Simulation summary

elemental silicon [Fd-3m, cubic], (211)-oriented surface, 18.9 Å slab, a cut that shares one atomic plane's atoms between the two sides, reconstructed in a cell of 3.85 × 18.84 Å, for the outermost Si atom; r2SCAN (remark: may depend on the slab's thickness; the slab may have begun to change phase, so it may depend on the thickness); partial charge from Bader analysis 0.31 e; minimum Si-Si distance 2.337 angstrom; local magnetic moment 0.00 Bohr magnetons
niobium(IV) carbide [Fm-3m, cubic], (110)-oriented surface, 15.8 Å slab model cleaved along a stepped path, 4.48 Å by 6.34 Å cell, C atom 1.47 Å deeper than the atom nearest the vacuum; r2SCAN (remark: may depend on the slab's thickness; r2SCAN probably overstates the clean faces' magnetism); partial charge from Bader analysis -1.67 e; minimum C-Nb distance 2.018 angstrom